First-principles data

## Ga2ZnGeP4 (P-42m)
r2SCAN results
V/N: 20.1 Å^3/atom

## InAs/AlSb on InAs(001)
HSE06+SOC results
conduction band offset ΔEc (positive if lower in InAs): 1.35 eV
valence band offset ΔEv (positive if lower in AlSb): -0.231 eV
calculated Eg(InAs): 0.300 eV
calculated Eg(AlSb): 1.42 eV
experiment: the interface of AlSb with InAs: conduction band offset = 1.35 eV (AlSb's edge is the higher, InAs Gamma minimum to AlSb X minima); the interface of InAs with AlSb: valence band offset = 0.11 eV (AlSb's edge is the higher, 300 K)